Calculated properties

Within PBE, the neutral magnesium self-interstitial (Mg_{i}) in cubic Mg2Sn (24 atoms/cell) is found to have a largest shift of a host atom of 0.105 Å.